DFT results

According to DFT-HSE06, CsH2PO4 (P21/m) has a computed direct gap Eg^dir of 7.39 eV.